First-principles data

[DFT-HSE06] La on Si's site with added H near the interface of nitrided SiO2 on the polar faces of 4H-SiC, 2.9 Å into the 4H-SiC from interface 1, the Si face, (0001), of 4H-SiC against nitrided SiO2 (remark: one site in one model): total spin magnetisation in charge state -2 = 0.00 μB
[DFT-HSE06] a Ga vacancy near the interface of Si3N4 on the polar faces of Al0.25Ga0.75N, 0.7 Å into the Al0.25Ga0.75N from interface 1, the metal face, (0001), of Al0.25Ga0.75N against Si3N4, at a site bonded to 4 N (remark: one site in one model): total spin magnetisation in charge state -3 = 0.00 μB, d(N–N), shortest across the vacancy in the -3 charge state = 3.20 Å
[DFT-HSE06] Si dangling bond (Si_3≡Si•) with added F near the HfSiO4/Si(001) interface, 0.6 Å deep in Si, interface 2, bottom Si(001)/HfSiO4 interface (remark: one site in one model): total spin magnetisation in charge state 0 = 0.00 μB, length of the shortest bond formed by the F atom, with Si, charge state 0 = 1.609 Å, intrinsic atomic orbital (IAO) partial charge of F in charge state 0 = -0.54 e
[DFT-HSE06] nitrogen vacancy near the a-Al2O3/a-Si3N4 interface, a-Si3N4 side, 1.8 Å from interface 2, site with 3 Si nearest neighbors (remark: one site in one model): total spin magnetisation in charge state +3 = 0.00 μB, d(Si–Si), shortest across the vacancy in the +3 charge state = 3.61 Å
[rev-vdW-DF2 on r2SCAN+rVV10 geometries] 1H-MoSe2 monolayer (free-standing) with one upper-face Se replaced by O, plus one Ar atom, translocation transition state (remark: bonds of the sheet break open; new bonds form within the sheet): total magnetization = 2 μB
[DFT-HSE06] Si monovacancy near the interface between SiO2 and Si(111), 1.9 Å into Si from interface 1, 4-fold Si-coordinated site (remark: one site in one model): total spin magnetisation in charge state +2 = 0.00 μB, d(Si–Si), shortest across the vacancy in the +2 charge state = 2.78 Å
[DFT-HSE06] a Si vacancy near the interface of Si3N4 on Si(111), 0.7 Å into the Si from interface 1, at a site bonded to 1 N + 3 Si (remark: one site in one model): total spin magnetisation in charge state 0 = 0.00 μB, shortest N-Si distance across the vacancy in charge state 0 = 1.80 Å
[DFT-HSE06] interstitial copper near the interface between amorphous HfO2 and the underlying amorphous InGaZn4O7, 1.7 Å from interface 2 on the a-InGaZn4O7 side, q = +3: 4 O neighbours, q = +1: 3 O + 2 Zn neighbours (remark: one site in one model): total spin magnetisation in charge state +3 = 0.00 μB, length of the shortest bond formed by the Cu atom, with O, charge state +3 = 1.766 Å, intrinsic atomic orbital (IAO) partial charge of Cu in charge state +3 = 1.35 e
[DFT-HSE06] In_Hf point defect close to the interface of amorphous HfO2 on amorphous InGaZnO4, a-HfO2 side, 0.4 Å from interface 1, site with 6 O nearest neighbors (remark: one site in one model): total spin magnetisation in charge state 0 = 1 μB, length of the shortest bond formed by the In atom, with O, charge state 0 = 1.996 Å, intrinsic atomic orbital (IAO) partial charge of In in charge state 0 = 1.16 e, largest Hirshfeld atomic magnetic moment, on O, in charge state 0 = 0.47 μB
[DFT-HSE06] Si monovacancy near the interface between Al2O3 and Si(001), 1.8 Å into the Si from interface 2, the lower (001) face of Si against Al2O3, at a site bonded to 4 Si (remark: one site in one model; the carrier is trapped on other atoms nearby): total spin magnetisation in charge state -1 = 1 μB, d(Si–Si), shortest across the vacancy in the -1 charge state = 2.27 Å, largest Hirshfeld atomic magnetic moment, on Si, in charge state -1 = 0.57 μB
[DFT-HSE06] interstitial O near the interface of amorphous Al2O3 on bixbyite In2O3(001), 0.0 Å into the amorphous Al2O3 from interface 2, bonded to 1 Al + 1 In + 1 O at charge +2, bonded to 4 In at charge -2 (remark: one site in one model; the defect moves or rebonds away from this site; its depth differs with its charge): total spin magnetisation in charge state -1 = 1 μB, length of the shortest bond formed by the O atom, with In, charge state -1 = 2.154 Å, intrinsic atomic orbital (IAO) partial charge of O in charge state -1 = -0.82 e, largest Hirshfeld atomic magnetic moment, on O, in charge state -1 = 0.57 μB
[DFT-HSE06] O interstitial defect near the interface between SiO2 and the underlying Si3N4, distance to interface 2 = 1.5 Å, in a-Si3N4, CN(Si) = 3 at q = +2, CN(Si) = 2 at q = -2 (remark: one site in one model; the defect moves or rebonds away from this site): total spin magnetisation in charge state +1 = 1 μB, length of the shortest bond formed by the O atom, with Si, charge state +1 = 1.700 Å, intrinsic atomic orbital (IAO) partial charge of O in charge state +1 = -0.81 e, largest Hirshfeld atomic magnetic moment, on N, in charge state +1 = 0.42 μB
[HSE06+D3(BJ)] S_O near the amorphous SiO2/MoS2 monolayer heterointerface, a-SiO2 side, 4.1 Å from interface 2, site with 2 Si nearest neighbors (remark: one site in one model): total spin magnetisation in charge state 0 = 0.00 μB, length of the shortest bond formed by the S atom, with Si, charge state 0 = 2.121 Å, intrinsic atomic orbital (IAO) partial charge of S in charge state 0 = -0.48 e
[HSE06-D3(BJ) on r2SCAN+rVV10 geometries] isolated F atom on unsupported monolayer MoS2 (1H phase) with one upper-surface S vacancy, deposited from below, where it comes to rest: total magnetization = 1 μB, largest counter-aligned local moment, magnitude within its PAW sphere = 0.30 μB, largest per-atom magnetic moment, absolute size within its PAW sphere = 0.63 μB, calculated gap between the highest occupied and lowest unoccupied states at Γ for a sheet supercell of 80 atoms = 1.19 eV
[DFT-HSE06] V_O–2H complex near the o-Hf0.5Zr0.5O2(100)/a-Al2O3 interface, a-Al2O3 side of interface 1, d = 0.7 Å (remark: one site in one model): total spin magnetisation in charge state +1 = 1 μB, largest Hirshfeld atomic magnetic moment, on Zr, in charge state +1 = 0.36 μB
[DFT-HSE06] Ge vacancy near the SiO2/Si0.75Ge0.25(001) interface (Si0.75Ge0.25 strained to Si), at a depth of 4.7 Å in the Si0.75Ge0.25 from interface 2, with 1 Ge + 3 Si as nearest neighbors (remark: one site in one model): total spin magnetisation in charge state +2 = 0.00 μB, shortest Si-Ge distance across the vacancy in charge state +2 = 3.30 Å
[DFT-HSE06] hydrogen–oxygen-vacancy complex in the vicinity of the Si(001)–Si4O5N2 interface, a-Si4O5N2 side of interface 1, d = 0.6 Å (remark: one site in one model): total spin magnetisation in charge state +1 = 0.00 μB, length of the shortest bond formed by the H atom, with Si, charge state +1 = 1.476 Å, intrinsic atomic orbital (IAO) partial charge of H in charge state +1 = -0.20 e
[DFT-r2SCAN] one Ag atom inserted into a silicon-rich a-SiN:H network containing 13% hydrogen, defect charge 0, energetically preferred site of each cell, arithmetic mean over cells (remark: the glass is a bond-switching model; the guest binds to a flaw of the glass in some cells): total magnetisation = 1 μB
[DFT-HSE06] O atom in an interstitial position near the boundary between orthorhombic Hf0.5Zr0.5O2(100) and amorphous SiO2, 3.0 Å into the orthorhombic Hf0.5Zr0.5O2 from interface 2, bonded to 1 Hf + 2 Zr at charge +1, bonded to 1 Hf + 2 Zr at charge -2 (remark: one site in one model; the defect moves or rebonds away from this site; its depth differs with its charge): total spin magnetisation in charge state -1 = 1 μB, length of the shortest bond formed by the O atom, with Zr, charge state -1 = 1.995 Å, intrinsic atomic orbital (IAO) partial charge of O in charge state -1 = -0.78 e, largest Hirshfeld atomic magnetic moment, on O, in charge state -1 = 0.60 μB
[RPBE-D3(0) on r2SCAN+rVV10 geometries] one P atom on free-standing monolayer 1H-WS2 with two S vacancies, one in each face and as close as they can be, at its landing site: total magnetization = 1 μB
[DFT-HSE06] In-site vacancy near the interface of HfO2 atop In-terminated InAs(001), 3.5 Å into the InAs from interface 2, the lower cation-terminated (001) face of InAs against HfO2, at a site bonded to 4 As (remark: one site in one model): total spin magnetisation in charge state -1 = 0.00 μB, d(As–As), shortest across the vacancy in the -1 charge state = 3.63 Å
[RPBE-D3(0) on r2SCAN+rVV10 geometries] single CO on free-standing 1L 1H-MoS2 (one molecule) with one Mo and all six of its S neighbours missing, bound by physisorption (remark: the molecule can also react with the sheet): total magnetization = 6 μB
[DFT-HSE06] Ga substituting for As near the pseudomorphic In0.5Ga0.5As/InP(001) interface, at a depth of 1.0 Å in the In0.5Ga0.5As from interface 1, with 1 Ga + 3 In as nearest neighbors (remark: one site in one model): total spin magnetisation in charge state 0 = 0.00 μB, nearest-neighbor distance of the Ga atom, to Ga, charge state 0 = 2.408 Å, intrinsic atomic orbital (IAO) partial charge of Ga in charge state 0 = -0.24 e
[DFT-HSE06] interstitial hydrogen near the interface between amorphous La2O3 and the underlying amorphous HfO2, 6.3 Å inside a-La2O3 from interface 2, coordinated by 1 O (q = +1) or 4 La (q = -1) (remark: one site in one model; its depth differs with its charge): total spin magnetisation in charge state -1 = 0.00 μB, length of the shortest bond formed by the H atom, with La, charge state -1 = 2.358 Å, intrinsic atomic orbital (IAO) partial charge of H in charge state -1 = -0.25 e
[DFT-HSE06] V_O near the m-ZrO2(001)/a-SiO2 interface, a-SiO2 side, 6.2 Å from interface 2, site with 2 Si nearest neighbors (remark: one site in one model): total spin magnetisation in charge state +1 = 1 μB, d(Si–Si), shortest across the vacancy in the +1 charge state = 4.83 Å, largest Hirshfeld atomic magnetic moment, on Si, in charge state +1 = 0.68 μB
[DFT-HSE06] Zn_Al point defect close to the interface of amorphous Al2O3 on amorphous InGaZn4O7, a-Al2O3 side, 0.9 Å from interface 2, site with 5 O nearest neighbors (remark: one site in one model): total spin magnetisation in charge state 0 = 1 μB, length of the shortest bond formed by the Zn atom, with O, charge state 0 = 1.967 Å, intrinsic atomic orbital (IAO) partial charge of Zn in charge state 0 = 1.54 e, largest Hirshfeld atomic magnetic moment, on O, in charge state 0 = 0.68 μB
[DFT-HSE06] an O vacancy with added H near the interface of amorphous ZrO2 on amorphous Al2O3, 0.1 Å into the amorphous Al2O3 from interface 1 (remark: one site in one model; the passivant doesn't stay bonded at the defect): total spin magnetisation in charge state +3 = 0.00 μB, length of the shortest bond formed by the H atom, with O, charge state +3 = 0.966 Å, intrinsic atomic orbital (IAO) partial charge of H in charge state +3 = 0.38 e
[DFT-HSE06] H_i near the Al2O3/4H-SiC(0001) interface, 3.8 Å deep in amorphous Al2O3, counted from interface 2 (C face (000-1) of 4H-SiC), coordinated by 2 O at charge +1, by 1 O at charge -1 (remark: one site in one model): total spin magnetisation in charge state +1 = 0.00 μB, length of the shortest bond formed by the H atom, with O, charge state +1 = 1.062 Å, intrinsic atomic orbital (IAO) partial charge of H in charge state +1 = 0.38 e
[DFT-HSE06] N_O point defect close to the interface of amorphous HfO2 on amorphous InGa3Zn2O8, layer: amorphous InGa3Zn2O8, distance from interface 1: 0.6 Å, bonded atoms: 1 Ga + 1 Hf + 1 Zn (remark: one site in one model): total spin magnetisation in charge state +1 = 0.00 μB, length of the shortest bond formed by the N atom, with O, charge state +1 = 1.444 Å, intrinsic atomic orbital (IAO) partial charge of N in charge state +1 = -0.77 e